Simulation summary

Compound  System  Theory  Remark  Result
acid hydrolysis of the Si–O bond in the SiO$_{2}$ cluster model SiF$_{3}$-OSiH$_{3}$ by aqueous H$_{3}$O⁺  2 further explicit waters, etchant at 1 mol/L, associative path  LC-ωPBE-D3(BJ)/SMD//B3LYP-D4  this method missed its lab check; probably too high, as the hydronium must stay beside the bond  Gibbs energy barrier at 25 °C (largest rise from the reactants or any minimum reached first) 67.0 kJ/mol; log10 of the Eyring rate per bond in s⁻¹ (25 °C, 1 mol/L of etchant) 1.1
Si nitride Si-N bond cleavage by H₂F₃⁻ (Si(OH)₃-NHSi(OH)₃ cluster, aqueous phase)  extra explicit waters: 3, etchant: 1 M, mechanism: associative  r²SCAN-D4/SMD//B3LYP-D4  this method missed its lab check; ωB97M-V's Si-N barriers are far below those from measured etch rates  Gibbs energy barrier at 25 °C (largest rise from the reactants or any minimum reached first) 37.6 kJ/mol; log10 of the Eyring rate per bond in s⁻¹ (25 °C, 1 mol/L of etchant) 6.2
Ge–O bond cleavage in Ge(OH)$_{3}$-OSiH$_{3}$, a cluster model of oxidized SiGe, via acidic hydrolysis with H$_{3}$O⁺ in aqueous solution  6 further explicit waters, etchant at 1 mol/L, an alternative to the lowest path found, associative path  ωB97M-V/C-PCM//B3LYP-D4  this method missed its lab check; probably too high, as the hydronium must stay beside the bond  Gibbs energy barrier at 25 °C (largest rise from the reactants or any minimum reached first) 50.4 kJ/mol
the aqueous cleavage of the Si-Si bond of SiF3-SiH2CH3 (a cluster model of carbon-doped silicon) by water  3 further explicit waters, in pure water, an alternative to the lowest path found, associative path  DLPNO-CCSD(T)/CBS//B3LYP-D4 plus ωB97M-V/SMD solvation  this method missed its lab check; a structure keeps a stray imaginary mode  Gibbs energy barrier at 25 °C (largest rise from the reactants or any minimum reached first) 151.7 kJ/mol
Si-Ge oxidation reaction of Si(GeH$_{3}$)(SiH$_{3}$)(OH)-GeH$_{3}$ (a molecular model of SiGe) with aqueous peroxyacetic acid  3 further explicit waters, etchant at 1 mol/L, multistep oxidation  PBE0-D3(BJ)/SMD//B3LYP-D4  this method missed its lab check; ωB97M-V's barriers for Ge and SiGe are far above those from measured etch rates  Gibbs energy barrier at 25 °C (largest rise from the reactants or any minimum reached first) 78.0 kJ/mol; log10 of the Eyring rate per bond in s⁻¹ (25 °C, 1 mol/L of etchant) -0.9
Si-N cleavage by F⁻(aq) + NH$_{4}$⁺(aq) in Si(NH$_{2}$)F$_{2}$-NHSiH$_{3}$ (SiN cluster model)  3 further explicit waters, etchant at 1 mol/L, its parts already together, an alternative to the lowest path found, associative path  ωB97M-V/SMD//B3LYP-D4  this method missed its lab check; the vibrations don't confirm a saddle; ωB97M-V's Si-N barriers are far below those from measured etch rates  Gibbs energy barrier at 25 °C (largest rise from the reactants or any minimum reached first) 28.3 kJ/mol
acid hydrolysis of the Si–N bond in the SiCN cluster model SiF$_{3}$-N(CH$_{3}$)$_{2}$ by aqueous H$_{3}$O⁺  3 further explicit waters, etchant at 1 mol/L, an alternative to the lowest path found, associative path  LC-ωPBE-D3(BJ)/SMD//B3LYP-D4  this method missed its lab check; ωB97M-V's Si-N barriers are far below those from measured etch rates  Gibbs energy barrier at 25 °C (largest rise from the reactants or any minimum reached first) 63.3 kJ/mol
aqueous cleavage of the Si-P bond of SiH2(OH)-PH2 (a cluster model of phosphorus-doped silicon) by HF2⁻ with NH4⁺  3 further explicit waters, etchant at 1 mol/L, its parts already together, associative path  r²SCAN-D4/SMD//B3LYP-D4  this method missed its lab check  Gibbs energy barrier at 25 °C (largest rise from the reactants or any minimum reached first) 52.7 kJ/mol; log10 of the Eyring rate per bond in s⁻¹ (25 °C, 1 mol/L of preassociated etchant) 3.6
H$_{3}$PO$_{4}$-promoted hydrolytic cleavage of the Si–O bond of Si(OH)$_{3}$-OSi(NH$_{2}$)$_{3}$ (a cluster representing silicon oxynitride) in water  3 further explicit waters, etchant at 1 mol/L, an alternative to the lowest path found, associative path  LC-ωPBE-D3(BJ)/SMD//B3LYP-D4  this method missed its lab check  Gibbs energy barrier at 25 °C (largest rise from the reactants or any minimum reached first) 80.8 kJ/mol
aqueous-phase Si–H bond scission in Si(OH)$_{3}$-H by water (aided by NH$_{3}$)  3 further explicit waters, etchant at 1 mol/L, associative path  DLPNO-CCSD(T)/CBS//B3LYP-D4 plus ωB97M-V/SMD solvation  this method missed its lab check  Gibbs energy barrier at 25 °C (largest rise from the reactants or any minimum reached first) 90.7 kJ/mol; log10 of the Eyring rate per bond in s⁻¹ (25 °C, 1 mol/L of etchant) -3.1
the aqueous cleavage of the Si-N bond of SiCl(OH)2-NHSiH3 (a cluster model of nitride with leftover Cl) by OH⁻ with N(CH3)4⁺  3 further explicit waters, etchant at 1 mol/L, its parts already together, an alternative to the lowest path found, associative path  LC-ωPBE-D3(BJ)/SMD//B3LYP-D4  this method missed its lab check; ωB97M-V's Si-N barriers are far below those from measured etch rates  Gibbs energy barrier at 25 °C (largest rise from the reactants or any minimum reached first) 71.4 kJ/mol
aqueous H$_{2}$O$_{2}$ + HCl oxidation of the Si–H bond of Si(OH)–H on the edge of a Si₁₀ cage (H-capped cluster model of Si(100))  3 further explicit waters, etchant at 1 mol/L, its parts already together, multistep oxidation  ωB97M-V/SMD//B3LYP-D4  this method missed its lab check  Gibbs energy barrier at 25 °C (largest rise from the reactants or any minimum reached first) 110.9 kJ/mol; log10 of the Eyring rate per bond in s⁻¹ (25 °C, 1 mol/L of preassociated etchant) -6.6
Si–Ge bond oxidation by aqueous H$_{2}$O$_{2}$/NH$_{3}$ in the SiH(OH)$_{2}$-GeH$_{3}$ cluster model of SiGe  3 further explicit waters, etchant at 1 mol/L, its parts already together, multistep oxidation  PBE0-D3(BJ)/SMD//B3LYP-D4  this method missed its lab check; ωB97M-V's barriers for Ge and SiGe are far above those from measured etch rates  Gibbs energy barrier at 25 °C (largest rise from the reactants or any minimum reached first) 42.5 kJ/mol; log10 of the Eyring rate per bond in s⁻¹ (25 °C, 1 mol/L of preassociated etchant) 5.4
breaking of the Si–O bond (Si(OH)$_{2}$-O in ring Si(OH)$_{2}$O(SiH$_{2}$O)$_{3}$, cluster model of SiO$_{2}$) by the H$_{2}$F$_{3}$⁻ anion in aqueous solution  3 further explicit waters, etchant at 1 mol/L, associative path  LC-ωPBE-D3(BJ)/SMD//B3LYP-D4  this method missed its lab check  Gibbs energy barrier at 25 °C (largest rise from the reactants or any minimum reached first) 47.5 kJ/mol; log10 of the Eyring rate per bond in s⁻¹ (25 °C, 1 mol/L of etchant) 4.5
breaking of the silicon-oxygen (Si-O) bond of Si(CF$_{3}$)(OH)$_{2}$-OSiH$_{3}$, a cluster model of a low-k film or a silane monolayer, by HF in water  3 further explicit waters, etchant at 1 mol/L, associative path  ωB97M-V/C-PCM//B3LYP-D4  this method missed its lab check  Gibbs energy barrier at 25 °C (largest rise from the reactants or any minimum reached first) 38.5 kJ/mol; log10 of the Eyring rate per bond in s⁻¹ (25 °C, 1 mol/L of etchant) 6.1
wet-etch step in which aqueous H$_{3}$O⁺ cleaves the Si-Si bond of the Si cluster model SiH$_{2}$(OH)-SiH$_{3}$ by acid hydrolysis  3 further explicit waters, etchant at 1 mol/L, direct path with no adduct  ωB97M-V/C-PCM//B3LYP-D4  this method missed its lab check; probably too high, as the hydronium must stay beside the bond  Gibbs energy barrier at 25 °C (largest rise from the reactants or any minimum reached first) 170.6 kJ/mol; log10 of the Eyring rate per bond in s⁻¹ (25 °C, 1 mol/L of etchant) -17.1
oxidative attack of aqueous H$_{2}$O$_{2}$, accompanied by the H$_{3}$O⁺ ion, on the Ge–Si bond of the GeH$_{2}$(SiH$_{3}$)-SiH$_{3}$ cluster representing SiGe  3 further explicit waters, etchant at 1 mol/L, its parts already together, one-step oxidation  LC-ωPBE-D3(BJ)/SMD//B3LYP-D4  this method missed its lab check; ωB97M-V's barriers for Ge and SiGe are far above those from measured etch rates  Gibbs energy barrier at 25 °C (largest rise from the reactants or any minimum reached first) 145.8 kJ/mol; log10 of the Eyring rate per bond in s⁻¹ (25 °C, 1 mol/L of preassociated etchant) -12.7
aqueous etch step in which HF breaks the Si-N bond of SiF$_{2}$-NH in silicon nitride modeled as the ring cluster SiF$_{2}$NH(SiH$_{2}$NH)  3 further explicit waters, etchant at 1 mol/L, a second alternative to the lowest path found, associative path  LC-ωPBE-D3(BJ)/SMD//B3LYP-D4  this method missed its lab check; ωB97M-V's Si-N barriers are far below those from measured etch rates  Gibbs energy barrier at 25 °C (largest rise from the reactants or any minimum reached first) 57.7 kJ/mol
cleavage of the Si–N bond of the silicon nitride cluster model Si(NH$_{2}$)$_{3}$-NH$_{2}$ by HF in aqueous solution  6 further explicit waters, etchant at 1 mol/L, an alternative to the lowest path found, associative path  ωB97M-V/C-PCM//B3LYP-D4  this method missed its lab check; ωB97M-V's Si-N barriers are far below those from measured etch rates  Gibbs energy barrier at 25 °C (largest rise from the reactants or any minimum reached first) 36.0 kJ/mol
OH⁻-induced rupture of the Si–Si bond in the model silicon cluster SiF$_{3}$-SiF$_{3}$ in water  3 further explicit waters, etchant at 1 mol/L, an alternative to the lowest path found, associative path  LC-ωPBE-D3(BJ)/SMD//B3LYP-D4  this method missed its lab check  Gibbs energy barrier at 25 °C (largest rise from the reactants or any minimum reached first) 55.9 kJ/mol
oxidation of the Si–Si bond in the silicon cluster model SiH$_{2}$F-SiH$_{3}$ by ClO⁻ in aqueous solution  3 further explicit waters, etchant at 1 mol/L, multistep oxidation  ωB97M-V/SMD//B3LYP-D4  this method missed its lab check; rough, as its top isn't a saddle; only the oxidant's O transfer was searched, and its Cl transfer may be much faster  Gibbs energy barrier at 25 °C (largest rise from the reactants or any minimum reached first) 40.7 kJ/mol; log10 of the Eyring rate per bond in s⁻¹ (25 °C, 1 mol/L of etchant) 5.7; log10 of the second-order Eyring rate constant per bond in L mol⁻¹ s⁻¹ (25 °C, dilute limit) 5.7
the aqueous cleavage of the W-O bond of WO2(OH)-OWO2OH (a cluster model of WO3) by Cl⁻  3 further explicit waters, etchant at 1 mol/L, an alternative to the lowest path found, a path on which the metal first binds the new group  ωB97M-V/C-PCM//B3LYP-D4  this method missed its lab check; the metal has fewer neighbors than in many solids, so may react far more easily than its film; the metal may hold too few waters; ωB97M-V's barriers on metals are below measured ones; forms with a further bridge, which can be much lower, were left out  Gibbs energy barrier at 25 °C (largest rise from the reactants or any minimum reached first) 75.8 kJ/mol